First-principles data

| crystal | symmetry | case | theory | remark | ²⁹Si isotropic hyperfine coupling constant [MHz] | ²⁹Si dipolar hyperfine coupling T (A∥ = a_iso + 2T) [MHz] |
|---|---|---|---|---|---|---|
| diamond cubic Si | Fd-3m | silicon interstitial, charge -1, spin 1/2, about C2v symmetry, nucleus: Si with 4 Si at 2.34 to 2.35 Å, 3.98 Å from the atom with the most spin, mean of 4 alike | r²SCAN on HSE06 geometries | probably depends on the cell's size; sensitive to the k-mesh; the isotropic part lacks core polarization | -38.7 | -0.48 |